A C atom (in C2H5Zn; bonded to 3 H and C) of the adsorbed product of the step O-H* + ZnEt2 → O-ZnEt* + C2H6 on a-Al$_{2}$O$_{3}$ functionalized with OH at 7.2 groups/nm² (0.90 nm⁻² coverage) was studied in r2SCAN on r2SCAN+rVV10 geometries (remark: one small patch, and a learned potential made the glass; the surface is metastable, as it has a lower form; the product may have lower forms), where its Bader charge of C (ground state) equals 0.03 e, its Bader charge of C (with the core hole, counting its charge) equals -1.10 e and its adsorbate's gain of Bader electrons with the core hole (which overstates the charge transfer) equals 0.11.

Within DFT (r2SCAN), an added In atom in a-Ta$_{75}$Si$_{25}$ (geometry-optimized from the largest cavities, site average) (remark: a learned potential made the glass) is found to have a Bader charge of In (at rest) of -0.36 e, a Bader volume of In (at rest) of 18.9 Å³, a magnetic moment of In (at rest) of 0 μB and a distance from In to its nearest atom (at rest) of 2.61 Å.

Within HSE06 ΔSCF on r2SCAN+rVV10 geometries, a Cl atom (in Cl2P; bonded to P; one of 2 alike) of reacted PCl3 (split into Cl2P (on Ge) and Cl (on Ge)) on clean Ge(100)-p(2×2) surface with asymmetric dimers (0.78 nm⁻² coverage) (remark: its lab check passed, but had no case like this; other products may be lower; less sure, as electrons probably drifted into a level that the hole pulls down) is found to have a core-level Cl 2p3/2 binding energy (from the vacuum level of the adsorbate-free surface, calibrated to one measured line) of 204.17 eV.

Within harmonic transition-state theory on r2SCAN+rVV10//rev-vdW-DF2, the bond-breaking step IrCl(CO)$_{3}$* → Ir(CO)$_{3}$* + Cl* on chlorine-precovered iridium (111), 6.8 Cl nm⁻² (cell cross-section 1.03 nm^2) (remark: the same calculation in rev-vdW-DF2 missed its lab check on clean surfaces' barriers; the barrier may be too high, as the path starts above the reactants' lowest state; the saddle has no imaginary mode on a rigid slab; may be too fast, as any rise to the separated fragments isn't counted) is found to have a log10 of the forward rate constant in s⁻¹ (200 °C) of 5.7, a log10 of the forward rate constant in s⁻¹ (300 °C) of 7.0, a log10 of the forward rate constant in s⁻¹ (400 °C) of 7.8 and a log10 of the reaction probability per collision from the gas (300 °C, if the layer doesn't block it) of 0.0.

Within HSE06 on r2SCAN geometries, a Zn atom (bonded to 4 O; to 5 O without the defect; 3.50 Å from the defect) at an O vacancy with one H 2.8 Å away (charge -1; as H on metal; the missing O was bonded to 3 In; the metals nearest to the vacant site are In at 1.9 Å, In at 2.0 Å, In at 2.5 Å, In at 3.1 Å and In at 3.2 Å) in amorphous mixed oxide of indium, gallium and zinc in the atomic proportions 4:2:3 (remark: such values missed their lab check; a learned potential made the glass; metals trap two of the electrons, and in HSE06 such forms are almost never as stable as charge +1; the sign means little, as η is near 1) is found to have a quadrupole coupling C_Q of ⁶⁷Zn of -14.2 MHz.

Within rev-vdW-DF2, loss of SiH$_{3}$ from adsorbed Si$_{3}$H$_{8}$, giving SiH$_{3}$SiH$_{2}$* and SiH$_{3}$*, on Si-terminated NbSi$_{2}$(10-12) already carrying 3.9 N(CH$_{3}$)$_{2}$ per nm² (cell cross-section 1.53 nm^2) (remark: this method missed its lab check on clean surfaces' barriers; the surface itself rearranges; the layer rearranges into a higher form than its reference, and a lower one may exist; an adsorbed state may be short-lived; only an estimate, as no saddle converged) is found to have a reverse activation barrier from the separately adsorbed products of 1.63 eV.

An O atom (bonded to 3 Ga at 1.86 to 1.94 Å) in a-Ga-Zn-O (cation ratio Ga:Zn = 5:1) (quenched structure 5, no defects) was studied in LAK on r2SCAN geometries (remark: such values missed their lab check; a learned potential made the glass), where its quadrupole coupling C_Q of ¹⁷O equals 4.92 MHz.

Within transition-state theory with Eckart tunneling on r2SCAN-D4//ωB97X-D3(BJ), the gas-phase conversion of HfI$_{4}$ to HfBrI$_{3}$ via protonolysis by HBr with release of HI (remark: the same calculation in ωB97M-V missed its lab check on rates) is found to have a log10 of the rate constant in cm³ molecule⁻¹ s⁻¹ (100 °C, high-pressure limit) of -14.4, a log10 of the rate constant in cm³ molecule⁻¹ s⁻¹ (200 °C, high-pressure limit) of -13.9, a log10 of the rate constant in cm³ molecule⁻¹ s⁻¹ (300 °C, high-pressure limit) of -13.5 and a log10 of the rate constant in cm³ molecule⁻¹ s⁻¹ (400 °C, high-pressure limit) of -13.3.